crystal; symmetry; system; functional; density of states within about 0.4 eV of the Fermi energy [states/eV per atom]
hexagonal Zr5Sn3S; P6_3/mcm; neutral vacancy on the Zr sublattice (17-fold site), 36-atom host supercell; HISS; 0.362
Hf3AuN; R-3m; -; PBEsol; 0.558